{"compound": "bare cubic TaN(100), distorted", "system": "surface Ta atom (bonded to 5 N, and to Si of the adsorbate; 0.5 Å below the adsorbate-free surface's top heavy atom) beside intact adsorbed SiF4, coverage 0.65 per nm²", "method": "PBEsol ΔSCF on r2SCAN+rVV10 geometries", "remark": "its lab check passed, but had no case like this; the thin slab distorts; the surface is metastable, as it has a lower form; partly dissociated, with a bond stretched by over 18%; the slab is probably too thin, so it may be 0.4 eV off; its calibration, in a metal, may not carry over", "Ta 4f7/2 BE (vs. E_F, one-point calibration to experiment) [eV]": 23.56}